Mg5ZrTa3 in C2/m, C2/m order with 50% unlike pairs / HSE / computed band gap 0.00 eV
CdGeTe in P3m1 / HSE / computed band gap 0.00 eV
CrPSe4 in C2/m / r²SCAN+rVV10 / computed band gap 0.00 eV
ZnTe in P6422 / M05 / computed band gap 1.93 eV [observed: ZnTe (phase not stated): band gap = 2.25 eV (direct, mainly room-temperature values)]
monoclinic zinc tungstate / HSE / computed band gap 4.31 eV
Cr2Pd3Pt5 in Pm, no spin / HSE / computed band gap 0.00 eV
rubidium tetrafluoroaurate (RbAuF4) in P4/mmm, at 10 GPa / HSE / computed band gap 0.00 eV
TaCo4Al3 in P4/mmm / LDA / computed band gap 0.00 eV
In4AlAs5 in Cm, +1.5% biaxial strain in the (100) plane, other dimensions held / HSE / computed band gap 0.61 eV
TaSn2S3Se3 in P3m1, on the lattice of TaPt2S3Se3 / HSE06+D3(BJ) / computed band gap 0.00 eV
Fe2CoNi4 in Imm2, on the lattice of Fe2PtNi4 / HSE / computed band gap 0.00 eV
Co2NiMoO6 in R3 / GGA-PBEsol / computed band gap 0.00 eV
HfZr3TiO10 in R3m / r²SCAN / computed band gap 2.44 eV
polar orthorhombic zirconia / GW (G0W0 from PBE) / computed band gap 5.36 eV [observed: ZrO2 (phase not stated): band gap = 5.6 eV]
Fr3HBr2 in P-3m1, on the lattice of Fr3HCl2 / HSE / computed band gap 3.65 eV
Pd3IrGe4 in C2/m / HSE12s / computed band gap 0.00 eV
CuAgTlAlS4 in I-4 / GGA-PBEsol (remark: doubtful: the gap is so narrow that the bands may be crossed or inverted) / computed band gap 0.13 eV
ZnSiO3 in R32, -1% biaxial strain in the (0001) plane / r²SCAN / computed band gap 4.15 eV
MoCoGe in P63/mmc, at 6 GPa / vdW-DF-C09 / computed band gap 0.00 eV
Mg3S2Se in P63mc, at 2 GPa / HSE / computed band gap 4.09 eV
bridgmanite (magnesium metasilicate) / RS-DDH / computed band gap 9.23 eV [observed: MgSiO3 (enstatite, Pbca): band gap = 8.8 eV (300 K, normal-incidence specular reflectance)]
VPbO2 in R-3m / HISS / computed band gap 0.00 eV
Zr2N2O in I4/mmm, +3% biaxial strain in the (100) plane, other dimensions held / evGW0@r²SCAN / computed band gap 3.00 eV
Sc6PtSe2 in P-62m, on the lattice of Sc6PtTe2 / HISS+SOC / computed band gap 0.00 eV